Calculated properties

Cu₂Ag₃Al in P2/m, monoclinic | PET-MAD-S 1.6 (machine-learned potential) | bulk modulus: 103 GPa
GeSnSiN₄ in Cm, monoclinic | PET-OMat-S (machine-learned potential) | bulk modulus: 198 GPa
CaPbTe₂ in R-3m, rhombohedral | PET-OMat-S (machine-learned potential) | bulk modulus: 37 GPa
Ge₂BiSb₃Te₈ in Pm, monoclinic | MACE-MPA-0 (machine-learned potential) | bulk modulus: 39 GPa
ordered Ta₀.₇₅Nb₀.₂₅N in Pm, monoclinic | MACE-MPA-0 (machine-learned potential) | bulk modulus: 229 GPa
Y₄InCu₃ in Im-3m, cubic | SevenNet-l3i5 (machine-learned potential) | bulk modulus: 68 GPa
CuAu-ordered GaSb₀.₅As₀.₅ | DFT-PBEsol | bulk modulus: 60 GPa
HfTi2N3 in Immm | DFT-PBEsol | bulk modulus: 287 GPa